First-principles data

Crystal; Symmetry; System; Theory; Result
GeMnNi; P-62m, #189; -; PBE; "theoretical density 7.82 g/cc; decomposition energy (negative if stable) 8 meV per atom; E_coh per atom 4.36 eV atom⁻¹; total density of states (TDOS) at EF 0.49 per eV per atom"
ClO2U; Cmcm, #63; -; PBEsol; theoretical density 6.37 g/cc
BaCrO4Zn; P6_3, #173; -; PBE; "theoretical density 4.60 g/cc; decomposition energy (negative if stable) 91 meV per atom; E_coh per atom 4.85 eV atom⁻¹"
BCo3Hf; Pm-3m, #221; non-spin-polarized; r2SCAN; "theoretical density 10.89 g/cc; E_coh per atom 5.64 eV atom⁻¹; total density of states (TDOS) at EF 0.09 per eV per atom"